First-principles data

At the DFT (r2SCAN) level, a monoclinic Lu2Cr2C3(100) slab in C2/m, monoclinic (Lu termination above Cr and, on the other side, C termination above Lu) shows an averaged surface energy E_surf of 2.31 J/m^2 and an isotropic part of the mean tensile surface stress of 0.0 N/m. At the DFT (r2SCAN) level, a trigonal Pt3CuAg2(10-11) slab in P-3m1, trigonal (Ag termination above Pt and Ag and, on the other side, Pt termination above Cu) shows an averaged surface energy E_surf of 1.56 J/m^2 and an isotropic part of the mean tensile surface stress of 2.0 N/m. According to DFT (r2SCAN), a tetragonal CrFe2Rh(101) slab in I4/mmm, tetragonal (Cr termination above Fe and, on the other side, Fe termination above Rh) has an averaged surface energy E_surf of 2.27 J/m^2 and an isotropic part of the mean tensile surface stress of 1.5 N/m. According to DFT (r2SCAN), the (11-20) surface of ZrRhGa in P-62m (ending in 2 Ga over 3 Rh and, on the other side, ending in Ga over 2 Zr) has an averaged surface energy E_surf of 1.90 J/m^2 and an isotropic part of the mean tensile surface stress of 1.6 N/m.